{"compound": "Ag24TeS7F8", "space_group": "R3", "method": "evGW0", "calculated bandgap energy [eV]": 1.01}